Calculated properties

With r2SCAN+D3(BJ), we obtain for Ti3S3Se2Te [Cm] a mean distance from Ti to its 6 nearest neighbours of 2.519 Å.